Simulation summary

monoclinic SnBa5Te6 [C2/m], Sb atom occupying a Sn lattice site (SbSn) by DFT-HSE06 => (+1/-1) thermodynamic transition level above the valence band edge 1.64 eV, (+1/-1) thermodynamic transition level below the conduction band edge 0.66 eV, (-1/-2) thermodynamic transition level above the valence band edge 2.02 eV, (-1/-2) thermodynamic transition level below the conduction band edge 0.28 eV, (-2/-3) thermodynamic transition level above the valence band edge 2.03 eV, (-2/-3) thermodynamic transition level below the conduction band edge 0.26 eV
BaCuSi [P213], (100) surface, ending in Cu over Ba by DFT-r2SCAN => work function φ 2.85 eV
KScMo2O8 [P-3m1], (10-12) surface, ending in half a plane of O over half a plane of O and MoO2 by DFT-r2SCAN => outward displacement of the outermost O atoms relative to the slab centre -0.26 Å
β-indium(II) selenide [P63/mmc], vacancy on the Se sublattice (VSe), in the growth that favours it most by r2SCAN+rVV10 with HSE06 band edges => energy of formation for net charge +1 with the electron chemical potential at the VBM 1.59 eV, energy of formation for net charge 0 with the electron chemical potential at the VBM 1.27 eV, energy of formation for net charge -1 with the electron chemical potential at the VBM 2.40 eV, energy of formation for net charge -2 with the electron chemical potential at the VBM 3.91 eV
monoclinic Al2Cu2TeSe3 [C2], Se on the Te site (SeTe), in the growth that favours it most by r2SCAN with HSE06 band edges => energy of formation for net charge 0 with the electron chemical potential at the VBM -0.05 eV, energy of formation for net charge -1 with the electron chemical potential at the VBM 2.66 eV, energy of formation for net charge -2 with the electron chemical potential at the VBM 4.56 eV
cubic InY3N [Pm-3m], (110) facet, terminated by half a layer of Y, with YInN beneath by DFT-r2SCAN => outward displacement of the outermost Y atoms relative to the slab centre -0.26 Å
tetragonal zirconium(IV) oxide (ZrO2) [P42/nmc], P atom occupying an O lattice site (PO), in the growth that favours it most by r2SCAN with HSE06 band edges (remark: further charges may be stable) => energy of formation for net charge +3 with the electron chemical potential at the VBM -5.43 eV, energy of formation for net charge +2 with the electron chemical potential at the VBM -1.74 eV, energy of formation for net charge +1 with the electron chemical potential at the VBM 1.02 eV, energy of formation for net charge 0 with the electron chemical potential at the VBM 5.33 eV, energy of formation for net charge -1 with the electron chemical potential at the VBM 8.33 eV
orthorhombic SnBa2SbSe5 [Cmc21], (001) facet, Se-terminated, with Sn beneath by r2SCAN+rVV10 => work function φ 4.79 eV